Simulation summary

compound  space group  system  theory  result
AuRhS$_2$  C2/c, No. 15  calculated at 300 K  DFT-r2SCAN  lattice thermal conductivity (k$_L$) 12 W/(m K); isotopically pure lattice thermal conductivity 12 W/(m K); phonon thermal conductivity for a grain size of 100 nm 7.1 W/(m K); thermal diffusivity of the lattice 6.2 mm²/s; heat capacity at constant volume (C$_v$) 1.99 MJ/(m³ K); specific-heat-weighted anharmonic phonon linewidth in percent of frequency 1.6
MgZnNI  Pnma  at 600 K  DFT-r2SCAN  κ$_{ph}$ ∥ a 1.6 W/(m K); κ$_L$ along b 1.6 W/(m K); lattice thermal conductivity along [001] 1.1 W/(m K)